We ran transition-state theory on HSE06-D3(BJ)//r²SCAN+rVV10 on the reaction O-H* + Si(OH)(OtBu)3 → O-Si(OH)(OtBu)2* + tBuOH (Si(OH)(OtBu)3 = tris(tert-butoxy)(hydroxy)silane) on a-SiO₂ with a surface OH coverage of 4.1 per nm² (1.45 nm² cell, gas at 10 Pa) (remark: r2SCAN+rVV10 missed its lab check on sticking probabilities; one patch of a glass that a learned potential made; the slab has a lower form; with estimated vibrations) and found that its log10 of the rate constant of the reaction from the adsorbed state in s⁻¹ (250 °C) is -3.0. We ran transition-state theory on optB88-vdW//r²SCAN+rVV10 on the reaction N-H* + SiH3(NiPr2) → N-SiH2(NiPr2)* + H2 (SiH3(NiPr2) = (diisopropylamino)silane) on amorphous Si3N4 with 4.3 NH2 and 4.3 NH per nm² (1.16 nm² cell, gas at 10 Pa) (remark: r2SCAN+rVV10 missed its lab check on sticking probabilities; a lower path may exist; its edge-sharing tetrahedra may be unusually reactive; one patch of a glass that a learned potential made; the slab has a lower form; with estimated vibrations) and found that its log10 of the rate constant of the reaction from the adsorbed state in s⁻¹ (250 °C) is -1.7.